First-principles data

amorphous InGaZnO4 of low density (5.53 g/cm³), O atom (bonded to 3 Ga; 2.57 Å from the defect) at an O vacancy (charge +2; the missing O was bonded to 2 Ga and 2 Zn; nearest metals Zn at 2.1 Å, Ga at 2.3 Å, Ga at 2.4 Å, Zn at 2.4 Å and Ga at 2.9 Å); HSE06 on r2SCAN geometries (remark: such values missed their lab check; a learned potential made the glass); ¹⁷O NMR quadrupolar coupling parameter C_Q: 6.57 MHz